DFT results

monoclinic As$_{3}$GaIn$_{2}$ [C2/m] by r²SCAN → density of states within about 0.4 eV of the Fermi energy 0.304 states/eV per atom
rhombohedral Ca$_{3}$FeO$_{8}$Ru [R3m] by GGA-PBEsol → density of states within about 0.4 eV of the Fermi energy 0.566 states/eV per atom, spin polarisation in the vicinity of the Fermi level 32.95 %, largest on-site spin moment 2.613 Bohr magnetons
Ru2PdNiSiGe3 [Pm] by GGA-PBEsol → density of states within about 0.4 eV of the Fermi energy 0.385 states/eV per atom
orthorhombic Al$_{3}$GaZr$_{2}$ [Fmmm] by r²SCAN → density of states within about 0.4 eV of the Fermi energy 0.392 states/eV per atom
LiNbCoAl [P-43m] by LDA → density of states within about 0.4 eV of the Fermi energy 0.547 states/eV per atom
hexagonal CN$_{2}$Zr$_{3}$ [P$\bar{6}$m2] by LDA → density of states within about 0.4 eV of the Fermi energy 0.268 states/eV per atom
rhombohedral In$_{3}$La$_{4}$ [R$\bar{3}$] by HSE06 → density of states within about 0.4 eV of the Fermi energy 0.794 states/eV per atom
orthorhombic B$_{6}$Nb$_{5}$ [Cmmm], -0.8% biaxial strain in the (100) plane by r²SCAN → density of states within about 0.4 eV of the Fermi energy 0.263 states/eV per atom, strain-induced change in total energy 2.663 meV atom⁻¹, mean in-plane stress (negative in compression) -4.974 GPa
NbWCu2Al4 [C2] by r²SCAN → density of states within about 0.4 eV of the Fermi energy 0.558 states/eV per atom
trigonal Ge$_{4}$Ni$_{4}$Pt$_{3}$ [P3m1], +0.8% uniaxial strain along [0001] by GGA-PBEsol → density of states within about 0.4 eV of the Fermi energy 0.463 states/eV per atom, strain-induced change in total energy 0.197 meV atom⁻¹, uniaxial tensile stress (negative in compression) 0.631 GPa
monoclinic BaMn$_{4}$O$_{6}$Sr [C2/m] by GGA-PBEsol → density of states within about 0.4 eV of the Fermi energy 0.388 states/eV per atom, spin polarisation in the vicinity of the Fermi level -9.05 %, largest on-site spin moment 3.606 Bohr magnetons
Ir4Co4Si3Ge [Pm] by r²SCAN → density of states within about 0.4 eV of the Fermi energy 0.525 states/eV per atom, spin polarisation in the vicinity of the Fermi level -25.19 %, largest on-site spin moment 1.509 Bohr magnetons
monoclinic Ge$_{3}$SiV$_{4}$Zr$_{4}$ [Pm] by GGA-PBEsol → density of states within about 0.4 eV of the Fermi energy 0.704 states/eV per atom, shear modulus (VRH average) 92.02 GPa, Hill-averaged Young's modulus 232.2 GPa, Poisson's ratio (Voigt–Reuss–Hill average) 0.262, longitudinal wave speed c$_{L}$ in a polycrystal 6.426 km/s, speed of sound (shear waves, polycrystal) 3.650 km/s
CsMnOsO6 [P-31m] by r²SCAN → density of states within about 0.4 eV of the Fermi energy 0.371 states/eV per atom, spin polarisation in the vicinity of the Fermi level 27.71 %, largest on-site spin moment 2.207 Bohr magnetons, total-energy difference E − E(ordered P312) 168.8 meV atom⁻¹
cubic FeIr$_{3}$ [Pm$\bar{3}$m] by WC → density of states within about 0.4 eV of the Fermi energy 1.098 states/eV per atom, largest on-site spin moment 2.211 Bohr magnetons
Pd3Ge [I4/mcm], at 9 GPa by MS-B86bl (remark: doubtful: the average over energy may be far from the value at the Fermi level itself, and can even change the other way) → density of states within about 0.4 eV of the Fermi energy 0.308 states/eV per atom
trigonal HfS$_{2}$Te$_{2}$W [P$\bar{3}$m1], -1% biaxial strain in the (0001) plane by EV93 → density of states within about 0.4 eV of the Fermi energy 0.438 states/eV per atom
orthorhombic Co$_{5}$Ga$_{6}$ [Immm], +1% uniaxial strain along [100] by r²SCAN (remark: doubtful: the average over energy may be far from the value at the Fermi level itself, and can even change the other way) → density of states within about 0.4 eV of the Fermi energy 0.471 states/eV per atom
Co5Al6 [Immm] by r²SCAN → density of states within about 0.4 eV of the Fermi energy 0.396 states/eV per atom
monoclinic STe$_{7}$W$_{4}$ [Pm], +1.5% biaxial strain in the (001) plane by r2SCAN+D3(BJ) → density of states within about 0.4 eV of the Fermi energy 0.255 states/eV per atom, strain-induced change in total energy 6.210 meV atom⁻¹, mean in-plane stress (negative in compression) 2.530 GPa
hexagonal BaSi$_{4}$Y [P6/mmm] by LDA → density of states within about 0.4 eV of the Fermi energy 0.474 states/eV per atom
rhombohedral Mg$_{2}$Pd$_{9}$Sc [R$\bar{3}$m], at 16 GPa by AM05 → density of states within about 0.4 eV of the Fermi energy 0.594 states/eV per atom
AgGaTe2 [Amm2], on the lattice of AgAlTe2 by GGA-PBEsol → density of states within about 0.4 eV of the Fermi energy 0.269 states/eV per atom
cubic AuPd$_{2}$Tl [Pm$\bar{3}$m] by WC → density of states within about 0.4 eV of the Fermi energy 0.436 states/eV per atom